DFT results

crystal, system, functional, remark, result
Si0.5Ge0.5(100)-2×1 capped with one H per dimer atom, "etch step (*Si)2(*SiH)GeF + HF(g) → (*Si)2GeF2 + *SiH2 (HF breaking the Ge-Si dimer bond), at a site where one Ge atom starts bonded to F at 1.76, Si at 2.40, Si at 2.41, Si at 2.45 Å, 1.22 nm² cell", r2SCAN+rVV10, not checked against measurements; one random arrangement of the alloy, adsorption energy before reaction (negative if bound) -0.48 eV; reaction energy (from the separated reactants to the product) -0.77 eV
otherwise H-covered Si(001)-2×1, "reaction SiH2Cl2(g) → SiHCl2* + H* (dissociative adsorption) at the two atoms of one dimer (bare Si and bare Si), 2.36 nm² cell", RPBE//r2SCAN+rVV10, not checked against measurements, adsorption energy before reaction (negative if bound) 0.15 eV; reaction energy (from the separated reactants to the product) -1.70 eV
α-cristobalite SiO2(101) with 4.9 single silanols per nm², "reaction O-MoOCl3* + H2S → O-MoOCl2(SH)* + HCl (co-reactant's ligand exchange; following O-H* + MoOCl4 → O-MoOCl3* + HCl; the grafted Mo is bonded to one O of the surface), 1.63 nm² cell", rev-vdW-DF2//r2SCAN+rVV10, not checked against measurements, "adsorption energy before reaction (negative if bound) -0.45 eV; reaction energy (from the separated reactants to the separated products) 0.22 eV; reaction energy (from the separated reactants to the separated products, at the best site found) 0.17 eV; reaction energy (from the separated reactants to the adsorbed products, before desorption) -0.07 eV; desorption energy of the gaseous product 0.29 eV"
bare monoclinic HfO2(001), "etch step CF4(g) → CF3 (on 1 Hf and 1 O) + F (on 2 Hf) (CF4 breaking its C-F bond), 1.06 nm² cell", rev-vdW-DF2//r2SCAN+rVV10, "not checked against measurements; the surface is metastable, as it has a lower form", adsorption energy before reaction (negative if bound) -0.21 eV; reaction energy (from the separated reactants to the product) -2.59 eV
clean Ge(001)-2×1, "reaction AsH3(g) → AsH2* + H* (dissociative adsorption; AsH2 goes to the Ge atom and H to the Sn atom) at neighbouring atoms of two dimers in one row (bare Ge and bare Sn), 2.56 nm² cell", r2SCAN+rVV10, not checked against measurements; the adsorbed state is at another site, adsorption energy before reaction (negative if bound) -0.87 eV
Ge(111) with a monolayer of H (one on each outermost Ge atom), "etch step (*Ge)3GeH + H2O(g) → (*Ge)2GeH(OH) + *GeH (H2O breaking the Ge-Ge back bond), 1.25 nm² cell", HSE06-D3(BJ)//r2SCAN+rVV10 with a ωB97M-V cluster correction, not checked against measurements, adsorption energy before reaction (negative if bound) -0.11 eV; reaction energy (from the separated reactants to the product) 0.94 eV
β-Si3N4(0001) with surface densities of 6.0 NH2/nm² and 6.0 NH/nm², "etch step (*N)2(*NH)SiF + H2O(g) → (*N)2SiF(OH)···*NH2 (H2O adding across the Si-N back bond (to *NH)), 1.50 nm² cell", ωB97M-V//r2SCAN+rVV10 with a CCSD(T) cluster correction, not checked against measurements, adsorption energy before reaction (negative if bound) -0.41 eV; reaction energy (from the separated reactants to the product) 0.68 eV
"(10-10) surface of fluorinated wurtzite-type ZnO, 11.9 F atoms/nm²", "ligand transfer F* + SiCl(CH3)3 → Cl* + SiF(CH3)3, which hands Cl to a top Zn atom (originally bonded to 4 F and 1 O), 1.34 nm² cell", rev-vdW-DF2//r2SCAN+rVV10, "not checked against measurements; the surface is metastable, as it has a lower form", "adsorption energy before reaction (negative if bound) -0.50 eV; reaction energy (from the separated reactants to the separated products) -0.89 eV; reaction energy (from the separated reactants to the adsorbed products, before desorption) -0.89 eV; desorption energy of the gaseous product 0.01 eV"
clean (0001) surface of ruthenium, "etch step CH3Cl(g) → CH3 (on 3 Ru) + Cl (on 3 Ru) (CH3Cl breaking its C-Cl bond), 1.01 nm² cell", rev-vdW-DF2//r2SCAN+rVV10, not checked against measurements, adsorption energy before reaction (negative if bound) -0.64 eV; reaction energy (from the separated reactants to the product) -2.52 eV
"diamond(111), with one H on each top C atom", "reaction C-H* + HfCl4 → C-HfCl3* + HCl (ligand exchange on a hydrogen-ended surface), 0.88 nm² cell", HSE06-D3(BJ)//r2SCAN+rVV10 with a ωB97M-V cluster correction, not checked against measurements, "adsorption energy before reaction (negative if bound) -0.48 eV; reaction energy (from the separated reactants to the separated products) 2.19 eV; reaction energy (from the separated reactants to the adsorbed products, before desorption) 1.95 eV; desorption energy of the gaseous product 0.24 eV"
"H-precovered 4H-SiC(0001) surface with bilayer steps, bare only where the reaction needs open sites", "reaction SiH2Cl2(g) → SiHCl2* + H* (dissociative adsorption) at two neighbouring atoms of a step's edge (bare C and bare C), 2.62 nm² cell", RPBE//r2SCAN+rVV10, not checked against measurements, adsorption energy before reaction (negative if bound) 0.18 eV; reaction energy (from the separated reactants to the product) -2.66 eV